DFT results

ordered Cd0.5Zn0.5Te (P-4m2), at the lattice parameters of HgZnTe2
functional: PBEsol
G_Hill: 18.56 GPa
isotropic Young's modulus in the Voigt–Reuss–Hill (VRH) scheme: 48.86 GPa
elastic modulus C11: 72.95 GPa
elastic modulus C12: 22.73 GPa
elastic modulus C13: 36.72 GPa